| compound | symmetry | system | functional | result |
|---|---|---|---|---|
| Rh5Cu | P4/mmm | - | MGGAC | electronic density of states near the Fermi level (within about 0.2 eV) 1.285 states/eV per atom |
| (10-10)-oriented Mg2YPd4Al surface | R-3m | 6.5 Å film | r²SCAN | avg. NN distance rNN 2.619 Å; z_max − z_min of the slab's atomic positions 5.407 Å; minimum distance between any two atoms 2.445 Å |